Simulation summary

Al2Pt in No. 225 (fluorite structure, uniaxial tension along [210], all other stress components relaxed) was studied in r2SCAN (remark: past the first instability in r2SCAN), where its lateral strain normal to both the tensile axis and [001] at 10% elongation equals -2.9 %, its lateral strain normal to both the tensile axis and [001] at 12.5% elongation equals -3.4 %, its lateral strain normal to both the tensile axis and [001] at 15% elongation equals -4.1 %, its lateral strain normal to both the tensile axis and [001] at 17.5% elongation equals -4.6 %, its lateral strain normal to both the tensile axis and [001] at 20% elongation equals -5.1 % and its lateral strain normal to both the tensile axis and [001] at 22.5% elongation equals -5.6 %.
A Ge atom (in Cl2Ge; bonded to 2 Cl, and to Ta of the surface) of reacted GeCl4 (split into Cl2Ge (on Ta) and 2 × Cl (on Ta)) on bare, distorted (100) surface of cubic TaN (0.65 nm⁻² coverage) was studied in r2SCAN ΔSCF on r2SCAN+rVV10 geometries (remark: not checked against measurements; the thin slab distorts; the surface is metastable, as it has a lower form; the slab is probably too thin, so it may be 0.4 eV off; a 3p hole stands in for the 3d one; other products may be lower), where its E_B(Ge 3d5/2) + Φ(adsorbate-free surface) − E_B(Ge 3d5/2 of Ge bonded to 4 Cl in gas-phase GeCl4) equals -6.64 eV, its initial-state Ge 3d5/2 binding energy shift (vs. Ge bound to 4 Cl in gaseous GeCl4, work function of the adsorbate-free surface added) equals -3.85 eV and its final-state (FS) term of the Ge 3d5/2 CLS (ref. Ge bound to 4 Cl in GeCl4 gas, adsorbate-free surface WF added) equals -2.79 eV.
the reaction HCOOH* → COOH* + H* on Rh(211) precovered with 2.8 CH2CHCH2 per nm² (1.07 nm² cell) was studied in r2SCAN+rVV10//rev-vdW-DF2 (remark: the same calculation in rev-vdW-DF2 missed its lab check on clean surfaces' barriers; the layer rearranges into a higher form than its reference, and a lower one may exist; any barrier to entering the layer is left out; the slab's lower magnetic state isn't used), where its transition-state energy relative to the gas-phase reactant equals -0.57 eV.
A C atom (in C4H12NSi; bonded to 3 H and N; one of 2 alike) of reacted SiMe3(NMe2) (split into C4H12NSi (on Al and O) and CH3 (on Al)) on bare a-Al2O3 (0.90 nm⁻² coverage) was studied in HSE06 ΔSCF on r2SCAN+rVV10 geometries (remark: not checked against measurements; one small patch, and a learned potential made the glass; other products may be lower), where its C 1s CLS (reference: C bonded to 3 H and 1 N in gaseous TMSDMA) equals 0.59 eV.